Within r²SCAN, P bound to the Ru vacancy in ruthenium(IV) oxide (RuO₂) in P4₂/mnm (nearest neighbors of P: 6 O) (remark: not checked against measurements; run without spin, though r2SCAN would give the crystal moments) is found to have a binding energy of interstitial P to the vacancy (positive if they attract, without zero-point energy) of 5.48 eV and a binding energy of interstitial P to the vacancy (positive if they attract, with zero-point energy) of 5.52 eV.
Within RPBE on rescaled r²SCAN geometries, P bound to the Ti vacancy in titanium mononitride (TiN) in Fm3̄m (nearest neighbors of P: 3 N) (remark: not checked against measurements; the small cell strains the interstitial, raising its energy) is found to have a binding energy of interstitial P to the vacancy (positive if they attract, without zero-point energy) of 4.88 eV and a binding energy of interstitial P to the vacancy (positive if they attract, with zero-point energy from r2SCAN) of 4.90 eV.
P bound to the Ni vacancy in trinickel aluminide (Ni₃Al) in Pm3̄m (8 Ni and 4 Al around the phosphorus atom) was studied in r²SCAN+rVV10 on rescaled r²SCAN geometries (remark: not checked against measurements; run without spin, though r2SCAN would give the crystal moments), where its binding energy of interstitial P to the vacancy (positive if they attract, without zero-point energy) equals 3.38 eV and its binding energy of interstitial P to the vacancy (positive if they attract, with zero-point energy from r2SCAN) equals 3.43 eV.